Calculated properties

Li2HgGeSe4 in P-42m was studied in r2SCAN meta-GGA, where its magnetic moment equals 0.00 μB per atom. Within r2SCAN meta-GGA, YGa(BO3)2 in R-3 is found to have a magnetic moment of 0.00 μB per atom. Ti2Ta8O in C2/m was studied in r2SCAN meta-GGA, where its magnetic moment equals 0.00 μB per atom. Within r2SCAN meta-GGA, Al3SiP2ON7 in Pm is found to have a magnetic moment of 0.00 μB per atom. CsKLiBiO3 in P21/m was studied in r2SCAN meta-GGA, where its magnetic moment equals 0.00 μB per atom. Within HSE06 hybrid DFT, ordered Cd0.5Zn0.5Se in I-42d is found to have a magnetic moment of 0.00 μB per atom. Within DFT (PBEsol), KTlSc3Te6 in C2 is found to have a magnetic moment of 0.00 μB per atom. niobium dioxide in I41/amd was studied in r2SCAN meta-GGA, where its magnetic moment equals 0.00 μB per atom. Within r2SCAN+rVV10, AuGe4P3 in P-43m is found to have a magnetic moment of 0.00 μB per atom. Within r2SCAN+rVV10, CsK2TaTe4 in Pnma is found to have a magnetic moment of 0.00 μB per atom. Within r2SCAN meta-GGA, NaBaGa3N4 in P2/m is found to have a magnetic moment of 0.00 μB per atom. Within HSEsol, PbLa2Se4 in I-42d is found to have a magnetic moment of 0.00 μB per atom. Within r2SCAN+rVV10, KTe2 in I4/mmm is found to have a magnetic moment of 0.00 μB per atom. Within r2SCAN meta-GGA, Cr4TiMoN6 in Pmmn is found to have a magnetic moment of 0.00 μB per atom. Within r2SCAN+U, Ba3Mn7O10 in Pmmm is found to have a magnetic moment of 0.00 μB per atom. Within DFT (PBEsol), Mg3Ir4Al in Im-3m is found to have a magnetic moment of 0.00 μB per atom. Al3VO6 in R3 was studied in r2SCAN+U, where its magnetic moment equals 0.00 μB per atom. Within r2SCAN meta-GGA, Nb5C4O in R-3m is found to have a magnetic moment of 0.00 μB per atom. Within r2SCAN+D4, lithium iodide in I4/mmm is found to have a magnetic moment of 0.00 μB per atom. Within HSE06 hybrid DFT, GaAl2N3 in P63mc is found to have a magnetic moment of 0.00 μB per atom. thallous oxide in R-3m was studied in r2SCAN+rVV10, where its magnetic moment equals 0.00 μB per atom. Within r2SCAN meta-GGA, W2Tc3Al in P4/mmm is found to have a magnetic moment of 0.00 μB per atom. SrMg2N2 in P63/mmc was studied in HSE06 hybrid DFT, where its magnetic moment equals 0.00 μB per atom. Within r2SCAN meta-GGA, Sr2Y3N3H4 in I4/mmm is found to have a magnetic moment of 0.00 μB per atom. Within r2SCANh, Ca2Nb2O7 in Cc is found to have a magnetic moment of 0.00 μB per atom. chalcopyrite zinc germanium nitride was studied in r2SCAN meta-GGA, where its magnetic moment equals 0.00 μB per atom. ordered GeTe0.75S0.25 in R-3m was studied in r2SCAN+rVV10, where its magnetic moment equals 0.00 μB per atom. V6W3Zn in P4/mmm was studied in r2SCAN meta-GGA, where its magnetic moment equals 0.00 μB per atom. Within r2SCAN meta-GGA, Bi6MoO12 in R-3 is found to have a magnetic moment of 0.00 μB per atom. Within r2SCAN meta-GGA, Ta3Mo4Re2Fe in P4/mmm is found to have a magnetic moment of 0.32 μB per atom. Within r2SCAN meta-GGA, CsKTiMoN4 in Pca21 is found to have a magnetic moment of 0.00 μB per atom. Within HSE06+D3, ordered ZnTe0.8Se0.2 in P3m1 is found to have a magnetic moment of 0.00 μB per atom.